Q: What does r2SCAN+rVV10 give for C13H11BrO2S [P-1]?
A: The hull distance is 250 meV per atom, the cohesion energy is 4.95 eV per atom and the density is 1.77 g cm⁻³.

Q: What does r2SCAN meta-GGA give for intermetallic YScPt4In2 [No. 187]?
A: The reflectivity at 450 nm is 45 %, the reflectivity at 550 nm is 43 %, the reflectivity at 633 nm is 48 % and the reflectivity at 650 nm is 50 %.

Q: What does r2SCAN meta-GGA give for potassium iron chromium selenide (K2Fe2CrSe4) [No. 12]?
A: The net magnetization is 0.00 μB per atom.

Q: What does r2SCAN meta-GGA give for intermetallic V4MoFe3 [No. 47]?
A: The Bader volume averaged over V sites is 10.8 Å^3, the Bader volume averaged over Mo sites is 17.5 Å^3 and the Bader volume averaged over Fe sites is 14.8 Å^3.

Task: estimate the r2SCAN meta-GGA result for intermetallic VIr3 [No. 221].
Answer: interband imaginary permittivity ε″ at 0.5 eV 51, interband imaginary permittivity ε″ at 0.75 eV 53, interband imaginary permittivity ε″ at 1 eV 65, interband imaginary permittivity ε″ at 1.25 eV 67, interband imaginary permittivity ε″ at 1.5 eV 62 and interband imaginary permittivity ε″ at 2 eV 43

Q: What does r2SCAN meta-GGA give for MnNiCuAl [F-43m]?
A: The net magnetization is 1.02 μB per atom.

Q: What does r2SCAN meta-GGA give for Li6Ac2O7 [No. 2]?
A: The computed electronic band gap is 3.79 eV.

Task: estimate the r2SCAN meta-GGA result for intermetallic YNi4Pd [No. 216].
Answer: saturation magnetisation μ_0M_s 0.28 T and spin polarization P at the Fermi energy -55 %

Q: What does r2SCAN meta-GGA give for intermetallic Cr2MnRu [No. 47]?
A: The reflectivity at 450 nm is 53 %, the reflectivity at 550 nm is 52 %, the reflectivity at 633 nm is 54 % and the reflectivity at 650 nm is 54 %.

Task: estimate the r2SCAN+U result for CePuCl6 [P-6].
Answer: VB effective density of states at 300 K 1.2e+21 cm^-3, energy offset ΔE to the next same-spin valence band 0.10 eV and magnitude of the VBM offset between spin channels 1.75 eV

Q: What does r2SCAN meta-GGA give for intermetallic VRuGa [No. 107]?
A: The shear modulus μ is 98.7 GPa, the Young's modulus E is 256 GPa, the transverse contraction ratio is 0.30, the density is 9.09 g cm⁻³, the bulk modulus is 211 GPa and the A^U is 0.82.

Task: estimate the r2SCAN meta-GGA result for nickel germanide [No. 191].
Answer: reflectance dip wavelength 400 nm and reflectance at the local minimum of the reflection spectrum 33 %

Q: What does HSE06 hybrid DFT give for cesium indium tungsten oxide (Cs2InW3O12) [No. 166]?
A: The largest magnitude of the magnetisation integrated over one O-centred atomic sphere is 0.11 μ_B.

Q: What does r2SCAN+rVV10 give for YDyS2Br2 [No. 25]?
A: The heat of formation is -2.31 eV per atom.

Task: estimate the r2SCAN meta-GGA result for sodium neodymium copper fluoride (NaNdCu2F8) [No. 97].
Answer: net moment of the non-4f electrons 0.00 μB per formula unit

Task: estimate the r2SCAN meta-GGA result for sodium lithium manganese hydride (Na2LiMnH6) [No. 225].
Answer: Bader volume averaged over Na sites 8.8 Å^3, Bader volume averaged over Li sites 3.5 Å^3, Bader volume averaged over Mn sites 11.4 Å^3 and Bader volume averaged over H sites 10.0 Å^3

Q: What does r2SCAN+U give for manganese iron fluoride (Mn2FeF6) [No. 136]?
A: The electron density-of-states effective mass is 0.53 mₑ, the CB effective density of states at 300 K is 9.5e+18 cm^-3, the energy separation to the next conduction band of the same spin is 0.64 eV, the effective hole mass is 19 mₑ, the density of states effective mass of holes is 17 mₑ and the VB effective density of states at 300 K is 1.8e+21 cm^-3.

Task: estimate the r2SCAN meta-GGA result for Ca4AgGa [P4/mmm].
Answer: compression modulus 28 GPa

Q: What does r2SCAN meta-GGA give for strontium lanthanum niobium oxide (Sr2LaNbO6) [No. 14]?
A: The energy separation between the two highest valence bands is 0.00 eV.

Q: What does r2SCAN with spin–orbit coupling give for intermetallic Ti2VPd [No. 131]?
A: The μ_orb of V (spins ∥ c) is -0.027 μ_B and the orbital magnetic moment of vanadium with spins along the a axis is -0.019 μ_B.

Q: What does r2SCAN+rVV10 give for calcium silver chloride (CaAgCl3) [No. 12]?
A: The me* at 2° from a is 0.56 mₑ, the electron m* (∥ b) is 0.58 mₑ and the me* at 2° from the ab-plane normal is 0.72 mₑ.

Q: What does r2SCAN meta-GGA give for hafnium zirconium indium carbide (HfZrInC) [No. 160]?
A: The maximum ρλ over the transport axes is 159 ×10⁻¹⁶ Ω m².

Task: estimate the r2SCAN meta-GGA result for cesium potassium plutonium fluoride (Cs3K2PuF9) [No. 164].
Answer: atomic volume 22.9 A^3/atom

Q: What does r2SCAN meta-GGA give for calcium gold gallium germanide (Ca2Au3Ga4Ge) [No. 115]?
A: The DOS at EF with SOC is 0.36 per eV per atom.